Compound  Symmetry  Case  measured  Theory  Remark  Result
nickel (Ni)  Fm-3m  (001) face, 21.1 Å thin film  -  r2SCAN  -  net magnetic moment μ 0.75 μB/atom
1T-PtSe2  P-3m1  sheet, 3 layers  -  PBE+D3(BJ)  -  avg. NN distance rNN 2.520 angstrom; z_max − z_min of the atomic positions 12.42 angstrom; average interlayer distance d 4.908 angstrom
Sn2GeSi  Cm  -  -  PBE  -  average volume per atom 29.0 Å3/atom
α-silver gallium oxide  R-3m  (11-20) face, 4.5 Å thin film  -  LDA  -  electron affinity 4.89 eV
WSnSe4 (tungsten tin selenide)  P-6m2  antimony-on-selenium substitution (next to 3 W), 6.25% Sb doping  -  LDA  doubtful: the average over energy may be far from the value at the Fermi level itself, and can even change the other way  density of states N(E) averaged over approximately EF ± 0.4 eV 0.342 states/eV per atom
SrPbNb2O6 (strontium lead niobium oxide)  Fm-3m  -  -  r2SCAN+rVV10  -  average volume per atom 13.2 Å3/atom
Zn3SSe2  P6_3mc  neutral zinc-site vacancy (next to 4 Se), 36-atom cell, chemical potentials of the pure elements  -  PBE+D3(BJ)  -  ΔEf 3.16 eV
litharge (lead monoxide)  -  2D sheet, 2L  -  LDA  -  ionization energy 4.66 eV
Pb3ZrHf2O9 (lead zirconium hafnium oxide)  Amm2  -  -  MACE-MPA-0 (machine-learned potential)  -  average volume per atom 14.8 Å3/atom
TiIrO4 (titanium iridium oxide)  Cmmm  indium-on-iridium substitution, 1 of 4 replaced  -  PBEsol  -  density of states N(E) averaged over approximately EF ± 0.4 eV 0.363 states/eV per atom
Ga3AlAs4 (gallium aluminum arsenide)  P3m1  (11-20) face, 6.0 Å thin film  Ga0.75Al0.25As (alloy, F-43m): band gap = 1.81 eV (film, 300 K, direct, reflectivity)  HSE06+D3(BJ)  -  calculated band-gap energy 1.48 eV
Cd4P6ICl  C2  -  -  PBEsol+D3(BJ)  -  conduction-band effective mass 0.30 m₀